Calculated properties

| compound | symmetry | system | functional | remark | result |
|---|---|---|---|---|---|
| Co(CH2CHCH2)(CO)3/Si-terminated CoSi2(111) with an H precoverage of 8.1 nm⁻² | - | lateral cell area: 1.49 nm² | rev-vdW-DF2 | the layer has a lower arrangement that the search missed | sum of net atomic Bader charges over the adsorbate -1.27 e; change in work function due to adsorption 0.37 eV; highest harmonic vibrational frequency of the adsorbate 3129 cm^-1 |
| tantalum mononitride | P-6m2 | Ge diffusing by the vacancy mechanism, substituting for N, as a complex with a vacant N site | r2SCAN | this method missed its lab check; may not be converged with the cell's size | activation energy of diffusion at a fixed vacancy concentration 4.19 eV |
| wurtzite gallium(III) nitride | - | (V_{N} + Fe_{Ga}) complex, spin-polarized, total moment 5 μB at charge state +3 and 4 μB at charge state +2, not the lowest-energy structure but a metastable one at charge state +2 | r2SCAN | one charge would lose its carrier to a band | mass-weighted lattice relaxation ΔQ between the +3 and +2 charge states 5.10 amu^½ Å; max. atomic displacement, +3/+2 0.58 angstrom |
| zinc-blende aluminum arsenide | F-43m | B_{As} defect, neutral defect with 2 unpaired electrons, concentration 1 × 10²⁰ cm⁻³ | r2SCAN + T-matrix and Boltzmann transport | this method missed its lab check; leaves out scattering by the defect's spin or reorientation; rough, as its electronic state depends on the k-points; sensitive to a small gap between the defect's levels | thermal conductivity (lattice part, 200 K) 24.6 W/(m K); thermal conductivity (lattice part, 400 K) 18.0 W/(m K); thermal conductivity (lattice part, 600 K) 14.3 W/(m K) |